DFT results

When Ce2SeBr2 [R-3m] is calculated with HSE06, the calculated band gap is 0.00 eV.
We ran r2SCAN+rVV10 on K3Ce3CrS8 [R-3m] and found that its calculated band gap is 0.00 eV.
When MgRh3(SO4)6 [R3] is calculated with HSE06, the calculated band gap is 0.62 eV.
We ran HSE06 on C16H14O4S [P-1] and found that its calculated band gap is 3.93 eV.